According to r²SCAN, Hf4PSe5 (space group C2/m) has an imaginary part of the interband dielectric function at 3 eV of 7.2 and an imaginary part of the interband dielectric function at 5 eV of 7.7.
According to r²SCAN, NbNi6Ge (space group P-6m2) has a N_4d(E_F) of Nb in states/(eV·Nb atom) of 0.26, a N_3d(E_F) of Ni in states/(eV·Ni atom) of 0.34, a N_4s(E_F) of Ge in states/(eV·Ge atom) of 0.024 and a N_4p(E_F) of Ge in states/(eV·Ge atom) of 0.23.